Computed values

clean Mo(110) surface, reaction [O]* + MoO2Cl2 → Cl* + [O]MoO2Cl* at a full inhibitor layer of butanoic acid (bound by nPrCOOH → C4H7O* + O* + ½ H2; 3.9 per nm²), cell footprint 1.54 nm²
functional: rev-vdW-DF2//r2SCAN+rVV10
remark: not checked against measurements
transition-state energy (relative to the separated reactants): -0.27 eV
activation barrier (from the adsorbed state): 0.62 eV
reaction energy (from the separated reactants to the adsorbed products): -1.47 eV
reaction energy (from the separated reactants to the separated products): 3.25 eV

gaseous ZnEt2(NMe3)
functional: PBE0-D3(BJ)
dipole moment: 3.57 D
HOMO energy: -5.94 eV
theoretical HOMO-LUMO gap: 5.56 eV
zero-point energy: 658.3 kJ/mol
standard entropy at 298 K: 504 J/(mol K)
harmonic wavenumber of the strongest infrared band: 2986 cm-1

the Σ7 (111) twist grain boundary in fluorite CoSi2
functional: GGA-PBEsol
remark: not checked against measurements; may include another fault beside the boundary; a lower structure may exist
grain boundary energy: 1.100 J/m²

wurtzite AlN with 25% Sc on the cation sublattice, (0001) film, +3% epitaxial strain, one Al36Sc12N48 SQS supercell
functional: r²SCAN
remark: not checked against measurements
longitudinal sound speed along c at open circuit: 8.84 km/s

amorphous In-Ga-Zn oxide (In:Ga:Zn = 1:3:2), O atom (bonded to 2 In and 1 Zn; 2.55 Å from the defect) at an O vacancy (charge +2; the missing O was bonded to 1 In, 1 Ga and 1 Zn; nearest metals In at 2.2 Å, Ga at 2.5 Å, Zn at 2.7 Å, Zn at 3.0 Å and Ga at 3.8 Å)
functional: r²SCAN
remark: not checked against measurements; a learned potential made the glass; includes a lasting rearrangement of the glass; without the cell's charged background, about 0.2 eV higher per unit of positive charge; with the core hole its sign may differ
initial-state O 1s binding-energy shift (relative to its element's mean in the defect-free film): -0.39 eV
initial-state O 1s binding-energy shift (relative to the same atom without the defect): 0.15 eV

monoclinic ZnGaInO4 (P2/m, No. 10), Zn(Ga)–Zn(Ga) center, cation-ordered structure, lowest-energy configuration for each charge state
functional: HSEsol
remark: the supercell may bias an open shell's anisotropy; not checked against measurements
lowest principal value of the elastic dipole (positive if it expands the crystal) (charge 0): 5.3 eV
middle principal value of the elastic dipole (positive if it expands the crystal) (charge 0): 7.0 eV
highest principal value of the elastic dipole (positive if it expands the crystal) (charge 0): 7.4 eV

monoclinic ZrHfO4 (Pc, No. 7), Si(Hf)–F(O) center, polar orthorhombic phase, Hf and Zr in alternate (001) planes, charge -1, on the O site with 2 Hf at 2.13 to 2.25 Å and 2 Zr at 2.13 to 2.26 Å, atom: Si with 3 O at 1.73 to 1.80 Å, part of the defect
functional: HSE06 ΔSCF on r2SCAN geometries
remark: such values missed their lab check; the frozen core may make Si's shifts 10 to 20% too large
core-level Si 2p binding-energy shift (relative to Si on Hf's site at charge 0): -2.89 eV

AlH2(iPr-amd) adsorbed on Co(0001), iPr-amd: N,N'-diisopropylacetamidinate
functional: rev-vdW-DF2
remark: this method missed its lab check on binding energies
harmonic free energy of adsorption at 10 Pa (200 °C): -0.60 eV
harmonic free energy of adsorption at 10 Pa (300 °C): -0.28 eV
harmonic free energy of adsorption at 10 Pa (400 °C): 0.03 eV

O2 adsorbed on OH-terminated amorphous Al2O3 (7.2 OH nm⁻²), molecular adsorbate, areal density 0.90 nm⁻²
functional: rev-vdW-DF2//r2SCAN+rVV10
remark: not checked against measurements; one small patch, and a learned potential made the glass; the surface is metastable, as it has a lower form
adsorption energy (negative if bound): -0.13 eV

amorphous In-Ga-Zn oxide (In:Ga:Zn = 1:1:2), O atom (bonded to 1 In, 1 Ga and 2 Zn; 2.67 Å from the defect) at interstitial H (charge -1; as H on metal; nearest metals Zn at 1.7 Å, In at 1.9 Å, Zn at 3.2 Å, Ga at 3.3 Å and Ga at 3.3 Å)
functional: r²SCAN
remark: not checked against measurements; a learned potential made the glass; usually not the lowest form at this charge; without the cell's charged background, about 0.2 eV higher per unit of positive charge; with the core hole its sign may differ
initial-state O 1s binding-energy shift (relative to its element's mean in the defect-free film): 0.03 eV
initial-state O 1s binding-energy shift (relative to the same atom without the defect): -0.27 eV

hydroxylated monoclinic ZrO2(-111), with 4.5 bridging OH per nm², reaction O-H* + MoO2Cl2 → O-MoO2Cl* + HCl at a full inhibitor layer of acetylacetone (enol) (bound by Hacac + OH* → C5H7O2* + H2O; 3.0 per nm²), less one molecule per cell,, 1.33 nm² cell, gas at 10 Pa
functional: transition-state theory on ωB97M-V//r2SCAN+rVV10
remark: not checked against measurements; from a constrained structure, not a true saddle; the reference layer relaxed to a lower form; with estimated vibrations
log10 of the reaction probability per collision (400 °C): 0.0

gaseous Ir(acac)(CO)⁻, doublet, anion of: (acetylacetonato)(carbonyl)iridium
functional: ωB97X-D3(BJ)
Hirshfeld charge on the Ir atom: -0.17 e
Hirshfeld charge on the acetylacetonato ligand: -0.49 e
Hirshfeld charge on the carbonyl ligand: -0.34 e
Hirshfeld spin population on the Ir atom: 0.94
Hirshfeld spin population on the acetylacetonato ligand: 0.07
Hirshfeld spin population on the carbonyl ligand: -0.01

single Ag atom on freestanding pristine monolayer 1T-HfS2, at the saddle point for penetration through the sheet
functional: r2SCAN+rVV10
remark: the spin state depends on the k-mesh
Hirshfeld moment of Ag: 0.00 μB
net spin moment: 1 μB

SiO2 (P3121), cleavage on the (0001) plane, α-quartz structure, cut between atomic planes 0.54 Å apart, with O outermost on both sides
functional: r2SCAN+rVV10 on r2SCAN geometries
remark: not checked against measurements
rigid work of separation (both faces together, unrelaxed): 7.27 J/m²
peak traction (in rigid separation, estimated at r2SCAN's peak opening): 57.4 GPa

4H-SiC (P63mc) with Sn on 2.08% of the C sites (1.0×10²¹ cm⁻³), periodic array of neutral dopants, site beside 4 Si (hexagonal), at the undoped r2SCAN lattice, site symmetry 3m, no spin-orbit coupling
functional: HSE06 on r2SCAN geometries
remark: not checked against measurements; another form is close in energy, and other methods may prefer it
band velocity relative to the undoped band's (corrected for the array's band folding, conduction band, at the level that one electron per dopant would reach): 0.96
spectral weight kept by the unfolded band (conduction band, at the level that one electron per dopant would reach): 93 %
share of the band on Sn (conduction band, at the level that one electron per dopant would reach): 3.8 %
share of the band on the replaced atom before doping (conduction band, at the level that one electron per dopant would reach): 0.4 %

nitrogen substituting for oxygen in amorphous indium gallium zinc oxide (In:Ga:Zn = 1:4:1), O site originally coordinated by Ga (1.91 Å), Zn (1.92 Å) and In (2.44 Å)
functional: HSE
remark: a learned potential made the glass; not checked against measurements, and a related check on crystals missed; a single hole may be bound too weakly; one site in one model
transition level below conduction band (+1/0): 1.04 eV
transition level below conduction band (0/-1): 1.09 eV
transition level above valence band (+1/0): 2.10 eV
transition level above valence band (0/-1): 2.04 eV

bare NiAl(110), C atom (bonded to 3 H and O) of intact adsorbed MeOH, coverage 1.08 per nm²
functional: r2SCAN+rVV10
bond length C-H: 1.09 Å
bond length C-O: 1.45 Å
height above the adsorbate-free surface's top heavy atom: 3.1 Å

isolated neutral O–Os diatomic system, minimum-energy electronic state among those found
functional: scalar-relativistic r2SCAN
highest occupied orbital energy (0.5 Å apart): -3.98 eV
highest occupied orbital energy (0.6 Å apart): -3.37 eV
highest occupied orbital energy (0.7 Å apart): -3.60 eV
highest occupied orbital energy (0.8 Å apart): -4.06 eV
highest occupied orbital energy (0.9 Å apart): -4.44 eV
highest occupied orbital energy (1 Å apart): -4.82 eV

amorphous indium gallium zinc oxide with an atomic ratio of In:Ga:Zn = 4:2:3, Zn atom (bonded to 4 O at 1.89 to 2.00 Å), undefected host, quenched structure no. 4
functional: r²SCAN
remark: such values missed their lab check; a learned potential made the glass
quadrupole coupling C_Q of ⁶⁷Zn: 36.4 MHz
field-gradient asymmetry η: 0.26

the gas-phase dissociative electron attachment e⁻ + Si(NMe2)(OMe)2 → Si(NMe2)(OMe) + OCH3⁻
functional: CCSD(T)//ωB97X-D3(BJ)
remark: not checked against measurements
thermochemical threshold energy at 0 K: 1.24 eV

one Re atom on a perfect, vacancy-free 1H-WSe2 ML sheet (freestanding), at the saddle point for penetration through the sheet
functional: r2SCAN+rVV10
distance from the sheet's mid-plane: 2.33 Å
Bader charge of Re: 0.33 e
Hirshfeld moment of Re: 2.00 μB
net spin moment: 3 μB
shortest Re-Se distance: 2.33 Å
shortest Re-W distance: 2.47 Å

rhombohedral NbLiO3 (R3c, No. 161), LiNbO3-type crystal, [2-1-10] compressive loading, cell otherwise free to relax
functional: HSE06 on r2SCAN geometries
remark: on a coarse k-mesh that may miss the band edges
band gap (at r2SCAN's highest stress): 4.46 eV

amorphous In-Ga-O with In:Ga = 1:1, In atom (neighbours O at 2.04, 2.07, 2.08 and 2.10 Å; nearest metal Ga at 3.14 Å; 2.22 Å from the defect) at an O vacancy (charge +2; the missing O was bonded to 2 In and 1 Ga; nearest metals In at 2.2 Å, In at 2.4 Å, Ga at 2.8 Å, Ga at 3.1 Å and Ga at 3.4 Å)
functional: r²SCAN
remark: such values missed their lab check, which had only other elements; a learned potential made the glass; includes a lasting rearrangement of the glass
quadrupole coupling C_Q of ¹¹⁵In: 394 MHz
field-gradient asymmetry η: 0.12

H_i near the interface of Si0.5Ge0.5 pseudomorphically grown on Si(001), 1.4 Å from interface 1 on the Si0.5Ge0.5 side, q = +1: bonded to 1 Ge and 1 Si, q = -1: bonded to 1 Si
functional: TASK
remark: one site in one model; its depth differs with its charge; the same calculation in HSE06 missed its lab check
transition level above valence band of Si0.5Ge0.5 (+1/-1): 0.11 eV